First-principles data

r2SCAN run on zinc-blende GaAs (space group F-43m), O on As's site, charge -1, O relaxed off the site (remark: rough, as a distortion around the defect is nearly unstable) finished: O–Ga stretching force constant for the 2 nearest Ga atoms among the neighbors of O and of its initial site = 6.9 eV/Å², O–Ga bond-stretching force constant (3rd closest Ga atom among the neighbours of O and of its original site) = 3.7 eV/Å², k_stretch(O–Ga) for the 4th closest Ga to O among those adjacent to it or to its initial site = 0.2 eV/Å²